Computed values

| Crystal | System | Method | Remark | Activation barrier from the adsorbed reactant [eV] | Reverse activation barrier from the separately adsorbed products [eV] | Energy of the transition state less that on the clean surface, both relative to the gas [eV] |
|---|---|---|---|---|---|---|
| decomposition of surface-bound HCHO to surface-bound HCO and H on Mo(110) with 2.7 coadsorbed CH2CHCH2 per nm² | surface cell area 1.12 nm² | optB88-vdW//rev-vdW-DF2 | the same calculation in rev-vdW-DF2 missed its lab check on clean surfaces' barriers | 0.51 | 1.09 | 0.21 |